Calculated properties

- half-Heusler ScPtSb: r²SCAN bulk modulus 124 GPa
- Rb$_2$KTlBr$_6$ in P2$_1$/c: r²SCAN+rVV10 electrons per atom (filled shells, Rb 4p) 6.0, band centre from the valence band top (filled shells, Rb 4p) -8.78 eV, electrons per atom (filled shells, K 3p) 6.0, band centre from the valence band top (filled shells, K 3p) -11.64 eV, electrons per atom (filled shells, Tl 6s) 1.1, band centre from the valence band top (filled shells, Tl 6s) -5.18 eV
- Y2AgGa8 in P4/mmm: r²SCAN field gradient Vzz (Y) -0.66 ×10²¹ V/m², field gradient's asymmetry (Y) 0.00, field gradient Vzz (Ag) 0.84 ×10²¹ V/m², field gradient's asymmetry (Ag) 0.00
- PbNi$_2$F$_6$ in P$\bar{3}$1m: r²SCAN+U shifted to the HSE06 gap onset of direct absorption at 1 per μm 5.78 eV, calculated onset above band gap 0.12 eV, onset of direct absorption at 10 per μm 6.04 eV, direct absorption at 589 nm 0.00 per μm, efficiency of an ideal solar cell 0.5 μm thick by direct absorption 0.0 %
- PdCr$_2$Ta$_4$Se$_{12}$ in C2/m: r²SCAN+rVV10 band centre from the Fermi level (filled shells, Se 4p) -3.42 eV
- K$_3$Na$_2$BiF$_9$ in P$\bar{3}$m1: r²SCAN quadrupole coupling size (Bi) 68.9 MHz, highest NQR line (Bi) 11.5 MHz
- CuAu$_4$Ga in Cmmm: r²SCAN formation energy -0.07 eV/atom
- C$_{10}$H$_{16}$ClN$_2$S$_4$Sb in P$\bar{1}$: r²SCAN+rVV10 hole mass (at 6° from [1−10]) 11 m_e, hole mass (at 29° from [110]) 17 m_e, hole mass (at 11° from c) 36 m_e
- Ca$_3$PuS$_4$ in P4/mmm: r²SCAN net magnetic moment 0.00 μB/atom
- CuMg$_{30}$MnO$_{32}$ in P4/mmm: r²SCAN+U effective density of valence states at 300 K 4.3e+20 per cm³, distance to the next valence band of its spin 0.17 eV, distance to the valence top of the other spin 0.48 eV
- MnAg$_2$Au in I4/mmm: r²SCAN nearest neighbours (Ag–Ag) 2.83 Å, nearest neighbours (Mn–Au) 2.83 Å
- CeCm$_3$(PO$_4$)$_4$ in Cm: r²SCAN+U distance to the next valence band of its spin 2.33 eV, distance to the valence top of the other spin 2.32 eV